{"formula": "brownmillerite Sr2In2O5", "case": "+0.8% equibiaxial strain in (100)", "xc": "r2SCAN", "total energy per atom referenced to zero strain [meV atom⁻¹]": 0.876, "average in-plane stress (σ_xx + σ_yy)/2 (tensile > 0) [GPa]": 1.290}
{"formula": "Rb2O8IBr", "sg": "I-4m2, tetragonal", "xc": "LDA", "volume [Å^3/atom]": 17}
{"formula": "Ag2HgSnSTe3", "sg": "Cm", "case": "-1.6% biaxial strain in the (010) plane", "xc": "r2SCAN", "volume [Å^3/atom]": 31}
{"formula": "PSF3", "sg": "Pmn21, orthorhombic", "case": "at p = 2 GPa", "xc": "HSE06+D3", "volume [Å^3/atom]": 17}
{"formula": "FeCoNi2", "sg": "Pmm2, orthorhombic", "case": "strained +2.25% in shear between [001] and [100]", "xc": "vdW-DF-C09", "near-Fermi-level density of states (DOS, window half-width ≈ 0.2 eV) [states/eV per atom]": 0.738, "near-E_F spin polarization [%]": -53.01, "maximum site-projected spin moment [μB]": 2.654}
{"formula": "K2LaNb5O15", "sg": "P4/mbm", "case": "-3.6% biaxial strain in the (001) plane", "xc": "DD-PBE0", "computed band-gap energy [eV]": 3.5}
{"formula": "Au2In2Sb", "sg": "P-3m1", "case": "+2% biaxial strain in the (0001) plane", "xc": "SevenNet-0 (machine-learned potential)", "total energy per atom referenced to zero strain [meV atom⁻¹]": 2.424, "average in-plane stress (σ_xx + σ_yy)/2 (tensile > 0) [GPa]": 0.729}
{"formula": "Bi3InS2Te4", "sg": "R3m, rhombohedral", "xc": "r2SCAN+D3(BJ)", "volume [Å^3/atom]": 31}